Simulation summary

* solid Cr(C13H19)2 (C13H19 has SMILES C=C(C)[CH-]C1=CCC2CC1C2(C)C), molecular crystal, space group P212121, 8 formula units per primitive cell: rev-vdW-DF2 D_calc 1.248 g cm⁻³, minimum cell length 11.929 angstrom, second-longest unit-cell edge 14.749 angstrom, greatest of the three unit-cell edge lengths 24.356 angstrom
* solid Fe(C8H12ISi)2 (C8H12ISi has SMILES C[Si](C)(C)[c-]1ccc(I)c1), molecular crystal, space group P21/c, 4 formula units per primitive cell: rev-vdW-DF2 D_calc 1.874 g cm⁻³, unique-axis length 9.165 angstrom
* Mo3Al (space group Pm-3n, cubic), oxygen atoms inserted at random interstitial positions, 12.0 per 100 lattice sites: GGA-PBEsol ρ_calc 8.42 g cm⁻³, volume dilatation referred to a perfect lattice of as many sites (uncertain by no less than 0.5 percentage points) 7.5 %
* NiAl (space group Pm-3m), randomly placed W atoms on Al sites, 11.8 per 100 lattice sites, or 24% of the Al sites: GGA-PBEsol ρ_calc 8.41 g cm⁻³, volume dilatation referred to a perfect lattice of as many sites (uncertain by no less than 0.5 percentage points) 3.7 %
* Al2La (space group Fd-3m, cubic), atomic site-swapping disorder, long-range order parameter 0.76, where 1 is ordered and 0 random: GGA-PBEsol (remark: from only two cells; the lattice partly rebuilt itself on relaxing) ρ_calc 4.73 g cm⁻³, volume dilatation referred to a perfect lattice of as many sites (uncertain by no less than 0.5 percentage points) 3.5 %
* Hf2Si (space group I4/mcm), antisite disorder, long-range order parameter 0.74, where 1 is ordered and 0 random: GGA-PBEsol ρ_calc 11.5 g cm⁻³, volume dilatation referred to a perfect lattice of as many sites (uncertain by no less than 0.5 percentage points) 2.2 %